An O atom (bonded to 3 Ga; 3.83 Å from the defect) at an O vacancy (charge +2; the missing O was bonded to 1 In and 2 Ga; nearest metals Ga at 1.9 Å, Ga at 2.2 Å, In at 2.3 Å, Zn at 2.8 Å and Zn at 2.9 Å) in non-crystalline InGaZnO4 was studied in LAK on r²SCAN geometries (remark: such values missed their lab check; a learned potential made the glass), where its quadrupole coupling C_Q of ¹⁷O equals 4.62 MHz.